Simulation summary

r2SCAN on HSE06 geometries predicts that a nearest-neighbor $\mathrm{F_{O}}$–$\mathrm{V_{O}}$ pair in θ-Al$_2$O$_3$ (charge 0, spin 1/2, on the O site with 3 Al at a mean 1.83 Å and the O site with 3 Al at a mean 1.79 Å, about C1 symmetry, nucleus: Al with 5 O at 1.88 to 2.04 Å, 2.84 Å from the atom with the most spin) (remark: the isotropic part lacks core polarization) has a ²⁷Al isotropic hyperfine coupling constant of 577 MHz and a ²⁷Al anisotropic hyperfine constant b (A∥ = a + 2b) of 21.5 MHz.
PBEsol on HSE06 geometries gives a nearest-neighbor $\mathrm{Zn_{Al}}$–$\mathrm{Zn_{Al}}$ pair in AlN (charge +1, spin 3/2, about Cs symmetry, nucleus: Al with 4 N at 1.86 to 1.89 Å, 1.89 Å from the atom with the most spin) (remark: the isotropic part lacks core polarization) a ²⁷Al isotropic hyperfine coupling constant of -10.1 MHz and a ²⁷Al anisotropic hyperfine constant b (A∥ = a + 2b) of 0.41 MHz.